Calculated properties

At the r2SCAN+rVV10 level, initially bare Ir(100), after adsorbing 27.2 O per nm² (1.18 nm² cell) (remark: a rebuilt layer, which a real surface needn't reach; from a provisional projection) shows an average ICOHP of the intact Ir–Ir back bonds before surface modification, for a lifted surface Ir that binds 4 added O of -1.69 eV and a mean ICOHP of unbroken backbonds to Ir after surface modification (lifted surface Ir bound to 4 of the added O atoms) of -1.57 eV.